Simulation summary

reaction Co(iPr-dad)2* → Co(CH3CH(CH3)NCHCNCH(CH3)CH3)(iPr-dad)* + H* on Co/Si-terminated CoSi(100) precovered with 20.5 Co per nm², 1.56 nm² cell, iPr-dad: 1,4-diisopropyl-1,4-diazabutadiene | RPBE//rev-vdW-DF2 (remark: the surface itself rearranges; may include the slab's own magnetism; DFT didn't follow the whole path) | transition-state energy relative to the gas-phase reactant: 0.51 eV
CH₃CH₂I(ads) → CH₂CH₂I(ads) + H(ads) on Ir(111) at a CH₂CHCH₂ precoverage of 2.9 nm⁻², supercell area of 1.03 nm² | optB88-vdW//rev-vdW-DF2 (remark: the same calculation in rev-vdW-DF2 missed its lab check on clean surfaces' barriers; the layer rearranges into a higher form than its reference, and a lower one may exist; any barrier to entering the layer is left out; further bonds break past the saddle) | transition-state energy relative to the gas-phase reactant: -0.36 eV
the reaction RhF6* → RhF5* + F* on Si-terminated MnP-type RhSi(011) (axes b < a < c) precovered with 10.1 F per nm², 1.58 nm² cell | rev-vdW-DF2 (remark: this method missed its lab check on clean surfaces' barriers; the layer has a lower arrangement that the search missed; the saddle has no imaginary mode on a rigid slab; a structure isn't fully relaxed; the surface itself rearranges; the layer rearranges into a higher form than its reference, and a lower one may exist; may include a further rebuilding of the surface; any barrier to entering the layer is left out) | transition-state energy relative to the gas-phase reactant: -5.08 eV
the reaction Co(CH2CHCH2)(CO)3* → Co(CH2CHCH)(CO)3* + H* on Si-terminated CoSi2(111) precovered with 5.4 CH3 per nm², 1.49 nm² cell | rev-vdW-DF2 (remark: this method missed its lab check on clean surfaces' barriers; the surface itself rearranges; any barrier to entering the layer is left out) | transition-state energy relative to the gas-phase reactant: -0.32 eV
reaction Rh(C2H4)2(acac)* → Rh(C2H4)2* + acac* on Rh(211) precovered with 1.7 acac per nm², 1.78 nm² cell, acac: acetylacetonate | RPBE//rev-vdW-DF2 (remark: a lower path may have been missed; any barrier to entering the layer is left out; DFT didn't follow the whole path) | transition-state energy relative to the gas-phase reactant: 2.24 eV
reaction (CH3)2NNH2* → N(CH3)2* + NH2* on Ru(0001) precovered with 1.9 (MeCp) per nm², supercell area of 1.59 nm² | optB88-vdW//rev-vdW-DF2 (remark: the same calculation in rev-vdW-DF2 missed its lab check on clean surfaces' barriers; any barrier to entering the layer is left out) | transition-state energy relative to the gas-phase reactant: -1.04 eV
the reaction ScCp2Cl* → ScCp2* + Cl* on Al/Sc-terminated Al3Sc(111) precovered with 6.9 CH3 per nm², 2.03 nm² cell | RPBE//rev-vdW-DF2 | transition-state energy relative to the gas-phase reactant: 1.80 eV
reaction MoH2Cp2* → MoH2(cyclo[CCHCHCHCH])(Cp)* + H* on Si-terminated tetragonal MoSi2(112) precovered with 7.3 H per nm², supercell area of 1.65 nm² | RPBE//rev-vdW-DF2 | transition-state energy relative to the gas-phase reactant: 1.49 eV